## zinc-blende GaAs [F-43m], O on As's site next to a vacancy of Ga, charge -1, spin 1/2, about Cs symmetry, nucleus: Ga with 4 As at 2.43 to 2.48 Å, 2.43 Å from the atom with the most spin, mean of 2 alike
DD-PBE0 on HSE06 geometries results
remark: rough, as it's sensitive to the k-mesh; the isotropic part lacks core polarization
isotropic ⁶⁹Ga hyperfine coupling a: -20.1 MHz
axial ⁶⁹Ga hyperfine coupling b (A∥ = a + 2b): 2.13 MHz

## elementary step CH3CCHC* + * → CH2CCHC* + H* on Ru(10-15)
rev-vdW-DF2 results
C-H distance in the transition state (breaking bond): 1.65 Å
magnitude of the transition state's imaginary frequency (rigid slab): 822 cm-1
net Bader charge on the adsorbate in the transition state: -0.85 e
zero-point correction to the forward barrier: -0.12 eV

## aluminum nitride (AlN), hydrogen-on-nitrogen substitution (H_N), charge state 0, off-center H resembling a vacancy-interstitial pair, directional average
r2SCAN + T-matrix and Boltzmann transport results
remark: this method missed its lab check
threshold defect concentration (lowering the lattice thermal conductivity at 300 K by 10%): 4e+18 cm⁻³
threshold defect concentration (lowering the lattice thermal conductivity at 300 K by 50%): 5.5e+19 cm⁻³

## Al adatom on the CsCl-type NiAl(110) surface with mixed Al/Ni termination, bulk-truncated surface
r2SCAN results
remark: not checked against measurements
Vineyard attempt frequency (along [001]): 18 THz
magnitude of the saddle's imaginary frequency (along [001]): 1.2 THz

## the gas-phase dissociative ionization e⁻ + Si(NEt2)(OMe)3 → Si(OMe)3⁺ + NEt2 + 2 e⁻
PBE0-D3(BJ)//ωB97X-D3(BJ) results
remark: not checked against measurements
thermochemical threshold energy at 0 K: 10.29 eV

## amorphous phase of InGaZnO4 (3 K/ps quench), O atom (bonded to 2 In, 1 Ga and 1 Zn; 2.43 Å from the defect) at interstitial H (charge +1; as a hydroxyl; nearest metals Zn at 2.4 Å, Zn at 2.4 Å, In at 2.5 Å, Ga at 2.6 Å and Ga at 2.9 Å)
HSE06 on r2SCAN geometries results
remark: such values missed their lab check; a learned potential made the glass; includes a lasting rearrangement of the glass
quadrupole coupling C_Q of ¹⁷O: -1.86 MHz

## 5-layer stack of BN in Ab Bc Ca Ab Ca stacking, atomic planes listed from the bottom, A/B/C for anions and a/b/c for cations
rev-vdW-DF2 results
remark: not checked against measurements
valence band maximum relative to the vacuum above: -5.755 eV
conduction band minimum relative to the vacuum above: -1.772 eV

## Zr-substituted anatase TiO2 (1 Zr on Ti sites per 16 formula units), unstressed P-4m2 structure, a ≤ b in the ideal anatase setting
PBEsol results
remark: the same calculation in PBEsol on the r2SCAN+rVV10 structure missed its lab check
optical permittivity along a: 6.69
optical permittivity along b: 6.69
optical permittivity along c: 6.12

## gaseous ZnMe(NEt2), name: (diethylamido)(methyl)zinc
B2GP-PLYP-D3(BJ)//ωB97X-D3(BJ) results
remark: not checked against measurements; the ion is at best metastable
adiabatic electron affinity: -0.47 eV
anion vertical detachment energy: 0.57 eV

## H at the Σ5 (210)[001] symmetric tilt grain boundary in bcc Mo, one solute atom per 0.89 nm²
RPBE results
remark: only its sign in r2SCAN was checked against measurements
Rice-Wang change in the work of separation per solute atom (negative if embrittling) (solute at its most stable site on either fracture surface): -0.68 eV

## amorphous HfO2 with 6.7 OH per nm², reaction Hf(NMe2)4 → HfC8H24N4(H)* (in which the surface's O-H bond parts, with what it took from the surface in brackets; Hf(NMe2)4 = tetrakis(dimethylamido)hafnium) at a full inhibitor layer of 1,3-dimethylimidazol-2-ylidene (bound by IMe + H* → C5H9N2*; 0.8 per nm²), 1.19 nm² cell, gas at 10 Pa
transition-state theory on ωB97M-V//r2SCAN+rVV10 results
remark: not checked against measurements; crowded by its periodic images; one patch of a glass that a learned potential made; other bonds change too; the product can fall back, so it assumes a further step that takes 1 s; with estimated vibrations
log10 of the net rate per site in s⁻¹, ignoring competing reactions (150 °C): 0.9
log10 of the net rate per site in s⁻¹, ignoring competing reactions (250 °C): 0.6
log10 of the net rate per site in s⁻¹, ignoring competing reactions (350 °C): -2.2

## gas-phase conversion of the N,N'-dimethylacetamidinate complex Rh(Me-amd)(CO)2 to RhH(Me-amd)(SiH3)(CO)2 by oxidative addition of SiH4, Me-amd: N,N'-dimethylacetamidinate
transition-state theory with Eckart tunneling on ωB97M-V//ωB97X-D3(BJ) results
remark: this method missed its lab check on rates; may be far slower at low pressure
log10 of the rate constant in cm³ molecule⁻¹ s⁻¹ (100 °C, high-pressure limit): -20.2
log10 of the rate constant in cm³ molecule⁻¹ s⁻¹ (200 °C, high-pressure limit): -18.8
log10 of the rate constant in cm³ molecule⁻¹ s⁻¹ (300 °C, high-pressure limit): -17.9
log10 of the rate constant in cm³ molecule⁻¹ s⁻¹ (400 °C, high-pressure limit): -17.2

## single nitrogen vacancy near the interface of fully strained Al0.25Ga0.75N on (0001)-oriented GaN, depth 4.2 Å in GaN, interface 1 = Ga-polar (0001) GaN meeting Al0.25Ga0.75N, 4 Ga nearest neighbours
HSE06 results
remark: one site in one model; this method missed its lab check
vertical level above valence band of GaN (charge +1 to 0): 3.72 eV
relaxation energy after the vertical transition (charge +1 to 0): 0.61 eV
vertical level above valence band of GaN (charge 0 to +1): 2.29 eV
relaxation energy after the vertical transition (charge 0 to +1): 0.81 eV
mass-weighted displacement ΔQ between the charge states (+1/0): 3.3 amu^½ Å

## uncovered (110) face of tungsten, Hf atom (bonded to 4 O, and to W of the surface) of intact adsorbed Hf(OMe)4, θ = 0.88 nm⁻²
PBEsol ΔSCF on r2SCAN+rVV10 geometries results
remark: its lab check passed, but had no case like this; its calibration, in a metal, may not carry over; less sure for a transition metal in a compound
core-level Hf 4f7/2 binding energy (from the Fermi level, calibrated to one measured line): 14.87 eV

## 2,2,6,6-tetramethyl-3,5-heptanedione (enol) adsorbed on TiN(111), with a full layer of O in the places of the next N, undissociated, 0.68 molecules/nm²
r2SCAN+rVV10 results
remark: not checked against measurements; an idealized termination; a bond of the surface opens
adsorption energy (negative if bound): -1.37 eV

## zinc blende Ga0.75Sc0.25N doped with 8.33% La on the cation sites, zero stress, one Ga32Sc12La4N48 special quasirandom structure (SQS)
r2SCAN results
remark: the same calculation in HSE06 missed its lab check
theoretical band gap (counting any defect levels): 2.15 eV